Computed values

Compound & System & Method & Remark & Result \\
\hline
Y substituting for Zn at the 180° domain wall on (21-30) in wurtzite ZnO & IDB*-type boundary kinked every 2½ cells, advancing by displacement of its kinks, defect in the +1 charge state, 89 Å² of wall per defect & PBEsol on r2SCAN+rVV10 geometries & not checked against measurements; uncorrected for its images' field, which can attract the wall & binding energy to the wall (positive if they attract) 0.130 eV; size of its energy difference between the two domains 0.000 eV \\
Sc substituting for Zn at the 180° domain wall on (21-30) in wurtzite ZnO & IDB*-type boundary kinked every 2½ cells, advancing by displacement of its kinks, defect in the +1 charge state, 89 Å² of wall per defect & HSE06 on r2SCAN+rVV10 geometries & not checked against measurements; uncorrected for its images' field, which can attract the wall & binding energy to the wall (positive if they attract) 0.058 eV; size of its energy difference between the two domains 0.001 eV \\
Ce in place of Hf at the 180° domain wall on (010) in polar orthorhombic (Pca21) Hf0.5Zr0.5O2 & with the tetragonal pattern kept and the polar layers in register, cations ordered in planes that alternate along c, charge 0, defect at (0, 0, 0) of the non-polar parent's cell, one defect per 53 Å² of wall & LDA on r2SCAN+rVV10 geometries & not checked against measurements; the wall slides freely from some places & binding energy to the wall (positive if they attract) 0.395 eV \\
180° domain wall on (110) in tetragonal PbTiO3 containing an O vacancy & a and b locked to those of SrTiO3, defect with q = +2 at (0.5, 0.5, 0) (non-polar parent cell, fractional), A_wall = 91 Å² per defect & PBEsol on r2SCAN+rVV10 geometries & not checked against measurements; uncorrected for its images' field, which can attract the wall & binding energy to the wall (positive if they attract) 0.246 eV; size of its energy difference between the two domains 0.001 eV \\